Simulation summary

formula; symmetry; theory; real part of the relative permittivity at 633 nm; imaginary part of the dielectric function at 633 nm
ZrPa5; C2/m; r2SCAN; -23; 34